compound; symmetry; method; remark; result
monoclinic IrY2Ge2; C2/m; r²SCAN; -; volume 20.7 Å^3/atom
orthorhombic Sn3O5Te; Pca2_1; r2SCAN+rVV10; -; net magnetization 0.00 μB per atom
cubic Cr4InAgS8; F-43m; HSE06; -; calculated direct gap E_g^dir 1.36 eV
Na3LaBi2Se6; C2/m; r2SCAN+rVV10; -; "shear modulus 24 GPa; modulus of elasticity in tension 60 GPa"
monoclinic WV2O7; P2_1/c; r2SCAN+U; the magnetic order is undecided; net magnetization 0.00 μB per atom
trigonal SnBaSb2S6; P-31c; r²SCAN; -; "crystallographic density D_x 4.22 g/cm^3; E_hull (compound itself excluded from the hull) 40 meV/atom; E_coh 3.62 eV per atom"
monoclinic GeV2S5; C2; r2SCAN+rVV10; -; ΔE_f -0.90 eV per atom
monoclinic VAgNO5; P2_1/c; r2SCAN+U+rVV10; -; volume 13.4 Å^3/atom
orthorhombic WSnRaO6; Pnma; r²SCAN; -; volume 14.2 Å^3/atom
cubic Bi3Cs5Br10F4; Fm-3m; HSEsol; -; "calculated direct gap E_g^dir 2.16 eV; crystallographic density D_x 4.50 g/cm^3; E_hull (compound itself excluded from the hull) 91 meV/atom"
cubic AgKCs2F6; Fm-3m; r²SCAN; -; ΔE_f -2.37 eV per atom
tetragonal Pt5NiSb; P4/mmm; PBEsol+DMFT at 600 K with a fixed double counting, paramagnetic; -; "E_g (DMFT, paramagnetic) 0.0 eV; mass enhancement m*/m from DFT+DMFT 1.40; Sommerfeld coefficient γ per formula unit from DMFT 20.9 mJ/(mol K²); maximum root-mean-square z component of the instantaneous local moment in DMFT 1.07 μ_B; largest screened local moment along one axis from paramagnetic DMFT 0.50 μ_B"
monoclinic TaCO4; C2/m; r2SCAN+rVV10; -; volume 10.7 Å^3/atom
triclinic NbLi4O5; P-1; r²SCAN; the magnetic order is undecided; "largest site-resolved magnetic moment 0.54 μ_B; FM stabilisation energy against the most favourable competing order 1 meV per magnetic atom"
monoclinic GaRuMn3Sb5; P2_1/c; r2SCAN+rVV10; the magnetic order is undecided; net magnetization 1.11 μB per atom
orthorhombic TiGe; Pnma; PBEsol; -; "shear modulus 81 GPa; modulus of elasticity in tension 203 GPa"